Computed values

TiWAl6 (space group C2/m), Ge substituting for Al (next to 8 Al, 1 Ti and 3 W), 1 in 18 / BLYP / density of states within about 0.4 eV of the Fermi level: 0.339 states/eV per atom
2H-LiNbS2 (space group P63/mmc) / revPBE (remark: doubtful: it includes the strain energy of another functional's geometry) / formation energy: -1.24 eV/atom
AgNa₃O (space group Pm3̄m, No. 221) / DFT (r2SCAN) / volume: 19.2 Å³/atom
AlGaIn₂Sb₄ (space group R3m, No. 160), neutral In antisite on the Sb site (next to 1 Ga and 3 In), 32-atom cell / DFT-PBE / mean outward shift of the defect site's first shell of neighbours: -0.002 Å / largest shift of a host atom: 0.068 Å
Co₃Si (space group P6₃/mmc, No. 194) / WC / density of states within about 0.2 eV of the Fermi level: 1.090 states/eV per atom
Li₂NaSb (space group P6₃mc, No. 186) / WC / mean electron effective mass: 0.34 m_e
Zr₃HfO₈ (space group I4̄2m, No. 121), Y on the Zr site (site 1 of 2), 1 in 12 / DFT (r2SCAN) / lattice constant a: 5.108 Å / lattice constant c: 10.45 Å / mean distance from the doped site to its 4 nearest neighbours: 2.249 Å / change in volume per atom: 1.016 %
Sn2S3Se (space group R-3m) / DFT-PBEsol / volume: 24.0 Å³/atom
TiZrSi₂(100) surface (space group Pmn2₁, No. 31), 7.5 Å film / DFT (LDA) (remark: doubtful: it includes the strain energy of another functional's geometry) / surface energy: 2.16 J/m2
SnSi4C5 (space group R3m), Ga substituting for Si (site 2 of 4), 1 in 12 / DFT-PBE (remark: doubtful) / mean distance from the doped site to its 4 nearest neighbours: 2.072 Å
rocksalt ScN(110) surface (space group Fm3̄m, No. 225), 7.9 Å film / DFT-PBE / work function: 3.08 eV
Ga₂InAl₃As₆ (space group P1, No. 1) / PET-OMat-S (machine-learned potential) / energy of mixing from In2GaAs3 and Al2GaAs3 in the Cm structure: 4.305 meV/atom
Os₂ThSi₂ (space group I4/mmm, No. 139) / rVV10 / density of states within about 0.4 eV of the Fermi level: 0.483 states/eV per atom
B3N2P (space group P3m1), O substituting for N (site 1 of 2), 25% O / DFT-PBEsol / density of states within about 0.4 eV of the Fermi level: 0.074 states/eV per atom
TiHfSr₂O₆ (space group I4/m, No. 87), N on the O site (6-fold site), 16.7% N / DFT-PBEsol / net spin moment of the cell: 1 μB
ZnHg₂S₂Se(112̄0) surface (space group P3m1, No. 156), 6.2 Å film / MACE-MPA-0+D3(BJ) (machine-learned potential) / surface energy: 0.36 J/m2
SnSi₃(100) surface (space group Pmn2₁, No. 31), 4.0 Å film, hydrogen-capped / rVV10 / electron affinity: 3.13 eV
Sn₂GeSi₉ (space group P31m, No. 157), neutral Cu at an interstitial site, 36-atom cell / revPBE / computed gap between filled and empty levels: 0.000 eV
Ni₈Ge₅Si₃ (space group Pm, No. 6), Cu on the Ge site (site 5 of 5), 1 in 10 / DFT-PBE / substitution energy: 0.98 eV
Ir₃Mo(111) surface (space group Pm3̄m, No. 221), 11.1 Å film / DFT-PBEsol / density of states within about 0.2 eV of the Fermi level: 0.686 states/eV per atom
delafossite NiAgO₂ (space group R3̄m, No. 166), neutral O vacancy, 28-atom cell / DFT-PBE / mean outward shift of the defect site's first shell of neighbours: -0.109 Å / largest shift of a host atom: 0.251 Å
SnAg₂BaS₄ (space group I222, No. 23), Bi on the Sn site, 1 in 4 / SevenNet-0 (machine-learned potential) / substitution energy: 0.88 eV
Ga₂NiS₄, Sn on the Ga site in a sheet, 1 in 8 / DFT (r2SCAN) (remark: not the ground state; doubtful: the moment doesn't fit the electron count, so bands are partly filled on this k-mesh) / net spin moment of the cell: 7.875 μB / largest spin moment on one atom: 1.395 μB
SnWTe₃Se (space group C2/m, No. 12) / DFT-PBEsol (remark: doubtful: the cell and its end members may not have kept one structure) / energy of mixing from WSnTe4 and WSnSe4 in the Imma structure: 3.7 meV/atom
LaBC(100) surface (space group I4mm, No. 107), 9.9 Å film / PET-OMAD-S (machine-learned potential) / surface energy: 0.66 J/m2
CuAu-ordered GaInP₂ / DFT-PBEsol / volume: 22.6 Å³/atom
Ga₂SbBi(110) surface (space group I4̄2d, No. 122), 4.5 Å film / DFT-PBE / ionization energy: 4.62 eV
WTa(100) surface (space group Cmmm, No. 65), 11.1 Å film / DFT-PBE / density of states within about 0.2 eV of the Fermi level: 1.060 states/eV per atom
NiAs-type CrSb(112̄0) surface, 3.9 Å film / DFT-PBEsol / net magnetic moment: 1.50 μB/atom
half-Heusler MnNiSb, neutral Mn antisite on the Ni site, 24-atom cell / DFT-PBE (remark: doubtful) / density of states within about 0.4 eV of the Fermi level: 0.332 states/eV per atom / spin polarisation near the Fermi level: 71.27 % / net spin moment of the cell: 29 μB / largest spin moment on one atom: 3.683 μB
calcite LuBO₃ (space group R3̄c, No. 167) / PBE0@PBE / computed widest gap near the Fermi level: 7.884 eV / computed gap between filled and empty levels: 7.884 eV
MgGe2O5 (space group Cmcm) / SevenNet-l3i5 (machine-learned potential) / formation energy: -1.87 eV/atom